Computed values

MACE-MPA-0 (machine-learned potential) gives Mg₂KInS₄ [I4̄2m] an elastic stiffness coefficient c44 of 17.21 GPa, a Hill-averaged Poisson ratio of 0.348, a polycrystalline longitudinal sound velocity of 4.303 km/s, an aggregate shear-wave velocity VS of 2.076 km/s and a Debye temperature from elastic constants of 234.8 K.
PET-OMAD-S (machine-learned potential) predicts that Zr₃Pt₂LiZn₃ [P6̄2m] has an elastic stiffness coefficient c44 of 76.64 GPa, a Hill-averaged Poisson ratio of 0.308, a polycrystalline longitudinal sound velocity of 4.393 km/s, an aggregate shear-wave velocity VS of 2.312 km/s and a Debye temperature from elastic constants of 300.5 K.
SevenNet-l3i5 (machine-learned potential) predicts that Rh₄Zn₃Al [I4/mmm] has an elastic stiffness coefficient c44 of 79.75 GPa, a Hill-averaged Poisson ratio of 0.366, a polycrystalline longitudinal sound velocity of 5.191 km/s, an aggregate shear-wave velocity VS of 2.382 km/s and a Debye temperature from elastic constants of 332.8 K.
PET-MAD-S 1.6+D3(BJ) (machine-learned potential) gives Ga₇AlAs₇Bi [R3m] an elastic stiffness coefficient c44 of 34.55 GPa, a Hill-averaged Poisson ratio of 0.249, a polycrystalline longitudinal sound velocity of 4.514 km/s, an aggregate shear-wave velocity VS of 2.611 km/s and a Debye temperature from elastic constants of 301.3 K.